Relaxed structures from a DFT study of the aqueous cleavage of the Sn-O bond of Sn(OH)3-OSi(OH)3 (a cluster model of a silicate of Sn) by water; 3 further explicit waters, hydrolysis

They can include metastable forms and fragments. Learned potentials proposed many of the starting structures.

The products' complex (14 H, 11 O, 1 Si and 1 Sn atoms, singlet), relaxed in B3LYP-D4 in a continuum of water:
27
pbc="F F F"
O -4.441 -1.641 0.101
Si -2.969 -0.924 0.119
O -2.642 -0.312 -1.365
O -2.965 0.269 1.241
O -1.936 -2.129 0.512
Sn 0.893 0.819 0.29
O 0.537 -1.148 0.806
O -0.169 0.678 -1.428
O 2.255 -2.474 -0.829
O -0.713 1.703 1.171
O 2.175 1.277 1.776
O 2.626 0.129 -0.97
O 1.567 2.817 -0.572
H -5.217 -1.1 -0.103
H -1.729 0.08 -1.462
H -2.149 0.847 1.258
H 0.812 -1.314 1.722
H 0.353 0.285 -2.145
H 1.815 -2.86 -1.602
H 1.525 -2.204 -0.214
H -0.494 2.03 2.058
H 2.989 0.752 1.714
H 0.905 3.252 -1.139
H 2.636 -0.877 -1.025
H -0.992 -1.833 0.638
H 3.501 0.405 -0.648
H 1.825 3.475 0.097
